Compound & Method & Remark & Result \\
\hline
P63/mmc C(0001) on F-43m ZnS(110) & r2SCAN+rVV10 & this method failed a lab check: work of separation & work of separation 0.251 J/m² \\
rhombohedral Sb2Te3(0001) on rhombohedral ZnPtF6(01-12) & r2SCAN+rVV10 & - & work of separation 0.322 J/m²; shortest distance across 2.87 Å; interface dipole -1.86 eV \\
Fm-3m SrO(100) on I4/mcm TlSe(110) & r2SCAN+rVV10 & - & work of separation 0.358 J/m²; shortest distance across 2.73 Å; interface dipole -0.868 eV \\
P63/mmc Cd(10-10) on Pnma SrHfO3(010) & r2SCAN+rVV10 & this method failed a lab check: work of separation & work of separation 0.863 J/m² \\
Fm-3m SrF2(111) on P21/m ZrS3(001) & r2SCAN+rVV10 & - & work of separation 0.295 J/m²; shortest distance across 3.17 Å; interface dipole 0.390 eV \\
hexagonal NbN(10-10) on cubic CaSe(100), lattice match 2 & r2SCAN+rVV10 & this method failed a lab check: work of separation & work of separation 0.489 J/m² \\
Fm-3m Al(100) on F-43m BeSe(110) & r2SCAN+rVV10 & this method failed a lab check: work of separation & work of separation 0.332 J/m² \\
rhombohedral CrCl3(0001) on monoclinic NiPS3(001) & r2SCAN+rVV10 & - & work of separation 0.270 J/m²; shortest distance across 3.66 Å; interface dipole -0.0281 eV \\
face-centered cubic Pt(110) on tetragonal Y2BiO2(103), lattice match 4 & r2SCAN+rVV10 & - & work of separation 2.53 J/m²; shortest distance across 2.15 Å; contact potential 1.80 eV \\
chalcopyrite CuAlTe2(110) on cubic ZnTe(110) & r2SCAN+rVV10 & - & work of separation 0.934 J/m²; shortest distance across 2.55 Å; interface dipole 0.149 eV \\
Fm-3m Na2Te(110) on I23 Bi12GeO20(110) & r2SCAN+rVV10 & - & work of separation 0.750 J/m²; shortest distance across 2.27 Å; interface dipole -0.297 eV \\
cubic InSb(110) on orthorhombic GeAsSe(001) & r2SCAN+rVV10 & - & work of separation 0.183 J/m²; shortest distance across 3.45 Å; interface dipole -0.0610 eV \\
face-centered cubic Pt(110) on monoclinic MgV2O6(001) & r2SCAN+rVV10 & this method failed a lab check: work of separation & work of separation 1.22 J/m² \\
cubic CaS(100) on tetragonal BaTiO3(100), lattice match 2 & r2SCAN+rVV10 & - & work of separation 0.717 J/m²; shortest distance across 2.40 Å; interface dipole -0.360 eV \\
face-centered cubic Pt(110) on cubic Ge(110), lattice match 2 & r2SCAN+rVV10 & this method failed a lab check: work of separation & work of separation 3.65 J/m² \\
monoclinic MgWO4(010) on tetragonal SnO2(100) & r2SCAN+rVV10 & - & work of separation 0.599 J/m²; shortest distance across 2.06 Å; interface dipole -0.819 eV \\
hexagonal YCuO2(10-10) on tetragonal AgAlS2(103) & r2SCAN+rVV10 & - & work of separation 1.45 J/m²; shortest distance across 1.72 Å; interface dipole -1.91 eV \\
Pnma CaTiO3(010) on I4mm BaSrTi2O6(110) [perovskite (100)] & r2SCAN+rVV10 & - & work of separation 2.79 J/m²; shortest distance across 1.91 Å; interface dipole -2.22 eV \\
Re(0001)/NbC(001) (rock salt type) stack & r2SCAN+rVV10 & - & work of separation 3.69 J/m²; work of adhesion (at most twice the metal's surface energy) 3.69 J/m²; contact angle 81.3 degrees; spacing 1.54 Å \\
Fm-3m CoSi2(111) on Fm-3m NaCl(100) & r2SCAN+rVV10 & this method failed a lab check: work of separation & work of separation 0.277 J/m² \\
cubic AgBr(100) on monoclinic Ag2SiS3(001) & r2SCAN+rVV10 & - & work of separation 0.483 J/m²; shortest distance across 2.65 Å; interface dipole 0.789 eV \\
B1 MgO(100) on trigonal CaMg2As2(10-11) & r2SCAN+rVV10 & - & work of separation 0.534 J/m²; shortest distance across 2.10 Å; interface dipole -0.902 eV \\
cubic CdS(100) on orthorhombic BaZnOS(010) & r2SCAN+rVV10 & - & work of separation 0.960 J/m²; shortest distance across 2.69 Å; interface dipole 1.80 eV \\
t-ZrO2(100) on orthorhombic ScAlO3(001) & r2SCAN+rVV10 & - & work of separation 2.15 J/m²; shortest distance across 2.04 Å; interface dipole -0.915 eV \\
cubic CuI(110) on monoclinic ScTaO4(110) & r2SCAN+rVV10 & - & work of separation 0.327 J/m²; shortest distance across 1.95 Å; interface dipole 0.459 eV \\
cubic GaP(110) on cubic AlP(110) & r2SCAN+rVV10 & - & work of separation 2.21 J/m²; shortest distance across 2.36 Å; interface dipole 0.141 eV \\
hexagonal Mg(0001) on hexagonal AuSn(10-10) & r2SCAN+rVV10 & - & work of separation 1.52 J/m²; shortest distance across 2.60 Å; contact potential -0.488 eV \\
Pm-3m PrB6(111) on R-3m YOF(0001) & r2SCAN+rVV10 & this method failed a lab check: work of separation & work of separation 0.520 J/m² \\
B1 LiF(100) on cubic MgSe2(100) & r2SCAN+rVV10 & - & work of separation 0.249 J/m²; shortest distance across 2.00 Å; interface dipole -1.84 eV \\
monoclinic TaSb2(20-1) on hexagonal AlN(11-20) & r2SCAN+rVV10 & this method failed a lab check: work of separation & work of separation 1.01 J/m² \\
orthorhombic Cu3AsS4(010) on trigonal Ge2Sb2Te5(0001) & r2SCAN+rVV10 & - & work of separation 0.309 J/m²; shortest distance across 3.41 Å; interface dipole 0.277 eV \\
fcc Cu(111) on pyrochlore Bi2Ru2O7(111) & r2SCAN+rVV10 & - & work of separation 1.70 J/m²; shortest distance across 1.93 Å \\